Computed values

Formula; Case; Method; Remark; Sn 3d initial-state CLS vs. Sn_Si (q = 0) [eV]
Si; complex formed by substitutional N and substitutional Sn, charge +1, atom: Sn with 1 N at 2.41 Å and 3 Si at 2.57 Å, part of the defect; r2SCAN ΔSCF; "such values missed their lab check, which had only other elements; one k-point can split like atoms by about 0.3 eV"; 1.07